SnCoLa<sub>2</sub>O<sub>6</sub> (P4/mmm), at 9 GPa
functional: DFT-PBEsol
remark: doubtful
maximum site-projected spin moment: 0.504 μB

AlGa<sub>2</sub>InO<sub>6</sub> (Cm)
functional: DFT-PBE
calculated smallest direct gap: 1.741 eV

TiZr<sub>2</sub>HfO<sub>8</sub> (I-4)
functional: DFT-PBE
conduction-band effective mass: 2.81 m_e

cubic perovskite barium titanate, +1.8% shear deformation between [001] and [110]
functional: DFT-PBE
strain energy E<sub>s</sub>: 1.591 meV per atom
τ: 2.184 GPa